| Formula | Case | Functional | Remark | Hf–O bond length [Å] | Hf–N bond length [Å] | Shortest Hf–C bond length [Å] | d$_{max}$(Hf–C) [Å] | Shortest Hf–O bond length to the surface [Å] | d$_{max}$(Hf–O_surf) [Å] |
|---|---|---|---|---|---|---|---|---|---|
| (001)-oriented monoclinic ZrO$_{2}$ after surface hydroxylation (7.5 × 10¹⁴ OH/cm² in bridging sites) | Hf atom (in C7H12HfNO; bonded to O, N and 5 C, and to 3 O of the surface) of the adsorbed product of the step O-Hf(C5H5)(NMe2)2* + H2O → O-Hf(C5H5)(NMe2)(OH)* + HNMe2 (earlier: HfCp(NMe2)3 binds at O-H and loses NMe2 as HNMe2), adsorbate coverage of 0.93 per nm² | r²SCAN+rVV10 | the product may have lower forms | 2.07 | 2.20 | 2.54 | 2.58 | 2.11 | 2.26 |